First-principles data

monoclinic ZrO2 [P21/c], Ge on Zr's site next to Ta on Zr's site, charge +1, atom: Ta with 7 O at 1.94 to 2.28 Å, part of the defect by r2SCAN ΔSCF (remark: such values missed their lab check, which had only other elements; the frozen core may make Ta's shifts 10 to 20% too large) -> Ta 4f core-level shift with respect to Ta_Zr in the +1 charge state -0.22 eV, Ta 4f initial-state CLS vs. Ta_Zr (q = +1) -0.22 eV, final-state contribution to the Ta 4f core-level shift relative to Ta on the Zr site in charge state +1 0.00 eV
2H-MoS2, Ta_Mo–Cl_S pair, 2H polytype, at the measured lattice, charge 0, atom: Ta with 5 S at 2.42 to 2.43 Å and 1 Cl at 2.50 Å, part of the defect by r2SCAN ΔSCF (remark: such values missed their lab check, which had only other elements; the frozen core may make Ta's shifts 10 to 20% too large) -> Ta 4f core-level shift with respect to Ta_Mo in the -1 charge state 0.68 eV, Ta 4f initial-state CLS vs. Ta_Mo (q = -1) 0.70 eV, final-state contribution to the Ta 4f core-level shift relative to Ta on the Mo site in charge state -1 -0.02 eV
amorphous Ta2O5 between TiN(001) electrodes with 5.2 more O per nm², Ta atom (bonded to 6 O at 1.87 to 2.18 Å; bonded to the added O; 3.2 Å into the amorphous Ta2O5 from the electrode's outer plane) at interstitial O (1.8 Å into the amorphous Ta2O5 from the electrode's outer plane) in a stack by PBEsol ΔSCF on r2SCAN geometries (remark: atoms' shifts narrowly missed their lab check; one small model of the interface; includes a wider rearrangement of the stack; without the defect, a final state screened by an electron from the metal, up to 1 eV under the poorly screened one; a final state screened by an electron from the metal, up to 1 eV under the poorly screened one) -> Ta 4f binding energy shift with respect to the same atom without the defect -0.03 eV, initial-state term of ΔE_B(Ta 4f) relative to the same atom in the defect-free model 0.03 eV, Ta 4f ΔBE, final-state part (with defect minus without, same atom) -0.06 eV